| Compound | Space group | Case | Theory | Result |
|---|---|---|---|---|
| TiCrCo2Sb2 | R3m | +1.5% uniaxial strain parallel to [11-20] | SevenNet-0 (machine-learned potential) | volume 17.1 Å³/atom |
| InBAs2 | R3m | - | r²SCAN+D3(BJ) | theoretical band gap 0.00 eV |
| VFeIrGe | F-43m | fixed VFeCoGe cell | PBE | net moment 0.47 μB/atom |
| TiVSi4 | F222 | -2.4% biaxial strain in the (100) plane | PET-OMat-S (machine-learned potential) | energy relative to the unstrained cell 20.53 meV/atom; mean in-plane stress, positive in tension -10.64 GPa |